| Compound | Space group | System | Functional | Remark | Result |
|---|---|---|---|---|---|
| Nb3WV2C6 | Pm | neutral Nb vacancy (site 3 of 3), 24-atom cell | r²SCAN | - | density of states within about 0.4 eV of the Fermi level 0.365 states/eV per atom |
| Si8Ti7V | #47 | point defect Hf_Ti (site 5 of 5), Hf doping level: 14.3% | r²SCAN | - | density of states within about 0.4 eV of the Fermi level 0.559 states/eV per atom |
| BFeIr | #43 | - | r2SCAN+rVV10 | - | density of states within about 0.4 eV of the Fermi level 0.472 states/eV per atom; spin polarisation near the Fermi level -53.92 %; largest spin moment on one atom 2.973 μB |
| Fe3Mn13 | #38 | point defect Zn_Fe (next to 2 Fe and 10 Mn), 1 in every 6 substituted | r²SCAN | doubtful: two programs disagree under PBEsol | density of states within about 0.4 eV of the Fermi level 0.676 states/eV per atom; spin polarisation near the Fermi level -53.09 %; net spin moment of the cell 112.1 μB; largest spin moment on one atom 3.868 μB |